Simulation summary

r²SCAN+U predicts that tetragonal CoSbO4 (I41md, no. 109) has a first-stage gravimetric O2 release capacity of 2.2 %.
r²SCAN+U gives monoclinic Sr6CuFe2WO14 (C2, no. 5) a first-stage gravimetric O2 release capacity of 0.7 %.
r²SCAN+U gives triclinic Lu2Co(SeO4)2(TeO3)2 (P-1, no. 2) a first-stage gravimetric O2 release capacity of 0.5 %.
r²SCAN+U gives monoclinic Zn2Ni3O8 (C2/m, no. 12) a first-stage gravimetric O2 release capacity of 5.5 %.
r²SCAN+U gives monoclinic Sr6MgFe2WO14 (C2, no. 5) a first-stage gravimetric O2 release capacity of 1.5 %.
r²SCAN gives tetragonal BaLa2Cu2O7 (I4/mmm, no. 139) a first-stage gravimetric O2 release capacity of 1.5 %.
r²SCAN+U predicts that tetragonal Ba2NiIrO6 (I4/mmm, no. 139) has a first-stage gravimetric O2 release capacity of 3.6 %.
r²SCAN predicts that monoclinic Na3PtO4 (P2/c, no. 13) has a first-stage gravimetric O2 release capacity of 2.4 %.